Calculated properties

- Sr3STe2 [P-3m1]: LDA bulk modulus 44 GPa
- Pb3Si4Ge7 [R3m]: PET-MAD-S 1.6 (machine-learned potential) (remark: without LO-TO splitting) highest Γ-point phonon frequency 387 cm-1
- hexagonal WMoRu6 [P-6m2]: PBEsol lowest ω_opt(Γ) (< 0 if imaginary) 112.0 cm-1, basal-plane resistivity due to electron-phonon scattering at 300 K 28.78 uOhm cm, phonon resistivity ρ_ph parallel to c at T = 300 K 14.07 uOhm cm, λ 0.683, 300 K electron mean free path 3.918 nm
- monoclinic NaCd2InSe3S [Cm]: r2SCAN+rVV10 formation energy -0.86 eV per atom
- trigonal Hf2TaSe3Te3 [P3m1], -1.5% biaxial strain in the (0001) plane: LDA D(E) averaged from about 0.2 eV below to about 0.2 eV above E_F 0.444 states/eV per atom
- tetragonal Sc2ZrCu3 [P4/mmm]: r2SCAN+SOC formation energy -0.22 eV per atom
- tetragonal BeCd3Se4 [I-42m]: r²SCAN formation energy -0.78 eV per atom
- trigonal Sc2InGaO6 [P-3m1], at 1.5 GPa: G0W0+BSE RI at 589 nm (incl. excitons) 2.162
- orthorhombic Rb2NaAgTiSe4 [C222], at 8 GPa: rMS-RPBEl mean atomic volume 25.7 A^3/atom
- orthorhombic TiMoGe4 [Cmmm]: LAK D(E) averaged from about 0.2 eV below to about 0.2 eV above E_F 0.393 states/eV per atom
- rhombohedral Pd3Cd [R-3m]: revTPSS D(E) averaged from about 0.4 eV below to about 0.4 eV above E_F 0.865 states/eV per atom
- tetragonal HfCoGe2 [P4/nmm], +3% biaxial strain in the (110) plane: r²SCAN (remark: without LO-TO splitting) highest Γ-point phonon frequency 308 cm-1
- cubic SbRh3 [Pm-3m], +2.4% biaxial strain in the (001) plane: PET-OMat-S (machine-learned potential) mean atomic volume 15.9 A^3/atom
- RbTaSI4 [C2]: PET-OMAD-S (machine-learned potential) mean atomic volume 36.3 A^3/atom
- cubic Ba2CuIn [Fm-3m]: PBEsol formation energy -0.09 eV per atom
- tetragonal Nb2Ni3RhAl6 [I4mm], at 20 GPa: PBEsol computed band gap 0.00 eV